First-principles data

ScGeTe3 in P2_1/m, no. 11 was studied in r2SCAN+rVV10, where its a-axis plasma frequency equals 1.23 eV, its Drude plasma frequency for E ∥ b equals 3.41 eV, its c-axis plasma frequency equals 1.53 eV and its intraband plasma frequency maximised over crystal directions equals 3.41 eV.
Ti4YCa3O12 in Pm, no. 6 was studied in r2SCAN+rVV10, where its a-axis plasma frequency equals 1.93 eV, its Drude plasma frequency for E ∥ b equals 2.08 eV, its c-axis plasma frequency equals 2.10 eV and its intraband plasma frequency maximised over crystal directions equals 2.10 eV.
Bi3Sb2Te2 in C2/m, no. 12 was studied in r2SCAN+rVV10, where its a-axis plasma frequency equals 3.24 eV, its Drude plasma frequency for E ∥ b equals 2.40 eV, its c-axis plasma frequency equals 4.21 eV and its intraband plasma frequency maximised over crystal directions equals 4.77 eV.
Within r2SCAN+rVV10, maslovite (PtBiTe) is found to have an a-axis plasma frequency of 3.90 eV, a Drude plasma frequency for E ∥ b of 3.90 eV, a c-axis plasma frequency of 3.90 eV and an intraband plasma frequency maximised over crystal directions of 3.90 eV.
Within r2SCAN+rVV10, BiSnGa in I4mm, no. 107 is found to have an a-axis plasma frequency of 9.78 eV, a Drude plasma frequency for E ∥ b of 9.78 eV, a c-axis plasma frequency of 7.19 eV and an intraband plasma frequency maximised over crystal directions of 9.78 eV.
Within r2SCAN+rVV10, rock-salt LaTe in Fm-3m is found to have an a-axis plasma frequency of 5.08 eV, a Drude plasma frequency for E ∥ b of 5.08 eV, a c-axis plasma frequency of 5.08 eV and an intraband plasma frequency maximised over crystal directions of 5.08 eV.
SnSe3 in P21/m was studied in r2SCAN+rVV10, where its a-axis plasma frequency equals 1.45 eV, its Drude plasma frequency for E ∥ b equals 1.53 eV, its c-axis plasma frequency equals 0.97 eV and its intraband plasma frequency maximised over crystal directions equals 1.53 eV.
Within r2SCAN+rVV10, La5Sb4Te in Immm, no. 71 is found to have an a-axis plasma frequency of 2.69 eV, a Drude plasma frequency for E ∥ b of 2.88 eV, a c-axis plasma frequency of 2.52 eV and an intraband plasma frequency maximised over crystal directions of 2.88 eV.
ZnCo2Zr2 in P4/mbm, no. 127 was studied in r2SCAN+rVV10, where its a-axis plasma frequency equals 2.35 eV, its Drude plasma frequency for E ∥ b equals 2.35 eV, its c-axis plasma frequency equals 3.07 eV and its intraband plasma frequency maximised over crystal directions equals 3.07 eV.
Bi2Ca5Sb2 in Cmce, no. 64 was studied in r2SCAN+rVV10, where its a-axis plasma frequency equals 0.38 eV, its Drude plasma frequency for E ∥ b equals 0.99 eV, its c-axis plasma frequency equals 1.12 eV and its intraband plasma frequency maximised over crystal directions equals 1.12 eV.
Within r2SCAN+rVV10, In4Se in I4/m, no. 87 is found to have an a-axis plasma frequency of 5.74 eV, a Drude plasma frequency for E ∥ b of 5.74 eV, a c-axis plasma frequency of 7.04 eV and an intraband plasma frequency maximised over crystal directions of 7.04 eV.
Within r2SCAN+rVV10, Pd3Pb2S2 in R-3m is found to have an a-axis plasma frequency of 1.73 eV, a Drude plasma frequency for E ∥ b of 1.73 eV, a c-axis plasma frequency of 2.12 eV and an intraband plasma frequency maximised over crystal directions of 2.12 eV.
MgNi2Sb in Fm-3m was studied in r2SCAN+rVV10, where its a-axis plasma frequency equals 5.84 eV, its Drude plasma frequency for E ∥ b equals 5.84 eV, its c-axis plasma frequency equals 5.84 eV and its intraband plasma frequency maximised over crystal directions equals 5.84 eV.
BiPd2Ba in Pmmn, no. 59 was studied in r2SCAN+rVV10, where its a-axis plasma frequency equals 4.68 eV, its Drude plasma frequency for E ∥ b equals 3.30 eV, its c-axis plasma frequency equals 1.73 eV and its intraband plasma frequency maximised over crystal directions equals 4.68 eV.
Ca4GaSn3 in Pmm2 was studied in r2SCAN+rVV10, where its a-axis plasma frequency equals 2.00 eV, its Drude plasma frequency for E ∥ b equals 3.48 eV, its c-axis plasma frequency equals 1.05 eV and its intraband plasma frequency maximised over crystal directions equals 3.48 eV.
Within r2SCAN+rVV10, Bi4Ba3Li4 in Immm, no. 71 is found to have an a-axis plasma frequency of 1.17 eV, a Drude plasma frequency for E ∥ b of 1.92 eV, a c-axis plasma frequency of 0.56 eV and an intraband plasma frequency maximised over crystal directions of 1.92 eV.